Computed values

[LDA] TlCr3B4 in Pmmm, orthorhombic: mean density of states in a window of roughly ±0.2 eV centred on EF = 0.668 states/eV per atom, spin polarisation near the Fermi level = 0.38 %, maximum site-projected spin moment = 0.280 μ_B
[PBE] Si2CGe in P3m1, trigonal: mean density of states in a window of roughly ±0.2 eV centred on EF = 0.133 states/eV per atom
[PBE] NiCoRuSi6 in P3m1, trigonal, sheared by +5.4% between the [1-100] and [11-20] axes: mean density of states in a window of roughly ±0.2 eV centred on EF = 0.373 states/eV per atom, strain energy per atom = 6.430 meV atom⁻¹, stress in shear = 2.539 GPa
[r2SCAN] InTi3N4 in Pm-3m, cubic: mean density of states in a window of roughly ±0.2 eV centred on EF = 0.463 states/eV per atom, Young's modulus E in the Hill approximation = 373.6 GPa, single-crystal elastic constant C11 = 445.0 GPa, single-crystal elastic constant C12 = 166.4 GPa, single-crystal elastic constant C44 = 154.6 GPa
[LDA] Cd3SeTe2 in P-3m1, trigonal, under 1 GPa: mean density of states in a window of roughly ±0.2 eV centred on EF = 0.372 states/eV per atom
[PBE] molybdenum tetraboride in Immm, orthorhombic: mean density of states in a window of roughly ±0.2 eV centred on EF = 0.084 states/eV per atom
[PW91] NiTaGe2 in I4/mmm, tetragonal: mean density of states in a window of roughly ±0.2 eV centred on EF = 0.845 states/eV per atom, avg. Fermi velocity vF = 2.716 10⁵ m/s
[PW91] yttrium dialuminide in Fd-3m, cubic, biaxially strained by +1% in the (001) plane, cell otherwise fixed: mean density of states in a window of roughly ±0.2 eV centred on EF = 0.590 states/eV per atom, strain energy per atom = 2.460 meV atom⁻¹, direction-averaged in-plane stress σip (positive for tension) = 1.941 GPa
[LDA] WNbP2Br2 in P-6m2, +1.6% biaxial strain in the (0001) plane: mean density of states in a window of roughly ±0.2 eV centred on EF = 0.668 states/eV per atom, strain energy per atom = 4.997 meV atom⁻¹, direction-averaged in-plane stress σip (positive for tension) = 2.574 GPa
[PW91] Ta in Im-3m: mean density of states in a window of roughly ±0.2 eV centred on EF = 1.367 states/eV per atom, avg. Fermi velocity vF = 5.870 10⁵ m/s
[PBE+D3(BJ)] copper gallium diselenide in P63/mmc, hexagonal, biaxially strained by +3% in the (0001) plane, cell otherwise fixed (remark: doubtful): mean density of states in a window of roughly ±0.2 eV centred on EF = 0.032 states/eV per atom
[r2SCAN] ZnIr3N in Pm-3m, cubic: mean density of states in a window of roughly ±0.2 eV centred on EF = 0.759 states/eV per atom
[PBE] CSi2 in P3m1, trigonal: mean density of states in a window of roughly ±0.2 eV centred on EF = 0.183 states/eV per atom
[PBE] CdSnTe2 in R-3m, rhombohedral: mean density of states in a window of roughly ±0.2 eV centred on EF = 0.218 states/eV per atom, avg. Fermi velocity vF = 5.675 10⁵ m/s
[r2SCAN] ZrTaN in P4/nmm, tetragonal: mean density of states in a window of roughly ±0.2 eV centred on EF = 0.571 states/eV per atom
[PBE] Ge3C in P63mc, hexagonal, ε_biax = +1.5% in the (0001) plane: mean density of states in a window of roughly ±0.2 eV centred on EF = 0.147 states/eV per atom, strain energy per atom = 3.809 meV atom⁻¹, direction-averaged in-plane stress σip (positive for tension) = 2.514 GPa
[vdW-DF-cx] SnNbTe4 in P3m1, trigonal, ε_biax = +1.5% in the (0001) plane: mean density of states in a window of roughly ±0.2 eV centred on EF = 0.861 states/eV per atom
[PBE] ZnCu5 in P-3m1, trigonal, biaxially strained by +2.4% in the (11-20) plane, cell otherwise fixed: mean density of states in a window of roughly ±0.2 eV centred on EF = 0.292 states/eV per atom
[PBE] CdAu3 in Pm-3m, cubic: mean density of states in a window of roughly ±0.2 eV centred on EF = 0.318 states/eV per atom
[PBEsol] InBi in P4/mmm, tetragonal: mean density of states in a window of roughly ±0.2 eV centred on EF = 0.530 states/eV per atom, Drude plasma energy ħω_p averaged over directions = 7.926 eV, in-plane Drude plasma frequency = 8.442 eV, Drude plasma energy ħω_p along the c axis = 6.777 eV, directionally averaged resistivity–mean free path product = 9.424 10⁻¹⁶ Ω m², basal-plane ρλ = 8.665 10⁻¹⁶ Ω m²
[rev-vdW-DF2] ReMoS4 in Cm, monoclinic: mean density of states in a window of roughly ±0.2 eV centred on EF = 0.463 states/eV per atom
[revPBE] C15 W2Zr, ε_biax = +2.25% in the (001) plane: mean density of states in a window of roughly ±0.2 eV centred on EF = 0.475 states/eV per atom, strain energy per atom = 17.09 meV atom⁻¹, direction-averaged in-plane stress σip (positive for tension) = 6.177 GPa
[PBEsol+SOC] AgIn in R-3m: mean density of states in a window of roughly ±0.2 eV centred on EF = 0.373 states/eV per atom
[LDA] GaAlNSb in R3m: mean density of states in a window of roughly ±0.2 eV centred on EF = 0.212 states/eV per atom, avg. Fermi velocity vF = 10.29 10⁵ m/s